First-principles data

bixbyite indium oxide (space group Ia-3), N interstitial (N_i), charge +2, spin 1/2, about C1 symmetry, nucleus: In with 5 O at 2.09 to 2.23 Å and 1 N at 2.29 Å, 2.29 Å from the atom with the most spin; DFT-HSE06; quadrupole coupling eQVzz/h of ¹¹⁵In: 130 MHz; field-gradient asymmetry η: 0.41; net spin on the atom (in its Voronoi cell): 0.005 electrons; net s spin on the atom (in its PAW sphere): 0.001 electrons; net d spin on the atom (in its PAW sphere): 0.002 electrons